Q: What does r2SCAN+rVV10//rev-vdW-DF2 give for PF3-precovered (1.9 nm⁻²), Al-terminated RuAl(100) with adsorbed Al(CH3)2 (1.07 nm² surface supercell) (remark: the same calculation in rev-vdW-DF2 missed its lab check on clean surfaces)?
A: The formation energy (against Al(s), CH4(g) and H2(g)) is 0.35 eV and the change in adsorption energy from the clean surface (positive if weaker) is -0.53 eV.

Task: estimate the DFT (r2SCAN) result for O interstitial defect in the vicinity of the orthorhombic Hf0.5Zr0.5O2(100)/a-Al2O3 interface (4.1 Å into the amorphous Al2O3 from interface 1, bonded to 3 Al at charge 0, bonded to 3 Al at charge -2, Fermi level at the VBM of orthorhombic Hf0.5Zr0.5O2, against O2 molecules) (remark: one site in one model; the defect moves or rebonds away from this site; not checked against measurements).
Answer: formation energy (charge 0) 0.79 eV

Q: What does HISS give for nitrogen vacancy near the Si4O5N2/Si(001) interface (1.7 Å into the amorphous Si4O5N2 from interface 1, site bonded to 3 Si, E_F at the VBM of Si, vs. N2 molecules) (remark: one site in one model; the carrier is trapped on other atoms nearby; its rebonding leaves an atom further out short of a bond; not checked against measurements)?
A: The formation energy (charge 0) is 4.66 eV.

Q: What does DFT (r2SCAN) give for Al on Si's site near the interface of SiO2 on Si(001) (model 3) (1.6 Å into the amorphous SiO2 from interface 2, at a site bonded to 4 O, Fermi level at the VBM of Si, against fcc Al and Si) (remark: one site in one model; not checked against measurements)?
A: The formation energy (charge -1) is -0.10 eV.

Task: estimate the rev-vdW-DF2 result for SiH2I on the Si-terminated (110) surface of Mo3Si precovered with 7.4 Br/nm² (1.35 nm² surface supercell) (remark: this method missed its lab check on clean surfaces; the layer rearranges into a higher form than its reference, and a lower one may exist).
Answer: formation energy (against SiH4(g), HI(g) and H2(g)) -0.42 eV

Q: What does optB88-vdW//rev-vdW-DF2 give for CHCHCHCHCHCCHCH on the Al/Cu-terminated η2-CuAl(001) surface, with a the longest and b the shortest cell axis (remark: the same calculation in rev-vdW-DF2 missed its lab check)?
A: The formation energy (against CH4(g) and H2(g)) is 8.74 eV.

Task: estimate the r2SCAN+rVV10//rev-vdW-DF2 result for RhO/Rh(100) (remark: the same calculation in rev-vdW-DF2 missed its lab check).
Answer: formation energy (against Rh(s), H2O(g) and H2(g)) 1.14 eV

Q: What does HISS give for interstitial Cl in a-InGaZnO4 cooled at a rate of 270 K ps⁻¹ (at a site where it is a chloride anion at net charge -1, Cl bound to In neighbors at 2.53 and 2.71 Å, electron chemical potential at the CBM, μ_Cl = ½μ(Cl2)) (remark: a learned potential made the glass; not checked against measurements; one site in one model)?
A: The formation energy (charge -1) is -2.27 eV.